r2SCAN meta-GGA gives migration of the Br interstitial in ScAl₃ [Pm3̄m, cubic] (at rest Br takes a site of Al and pushes that atom out, at the highest saddle for diffusion in three dimensions, Br next to 3 Al and 2 Sc, host Al displaced off the lattice sites) a lower Br vibrational frequency ħω normal to the jump path in a rigid host lattice of 27 meV and a higher Br vibrational frequency ħω normal to the jump path in a rigid host lattice of 31 meV.